DFT results

Task: estimate the PBEsol result for orthorhombic RuAlGa [Fdd2] (remark: doubtful: two programs disagree under PBEsol).
Answer: ΔE_mix vs. Fddd RuAl2 and Fddd RuGa2 -9.636 meV per atom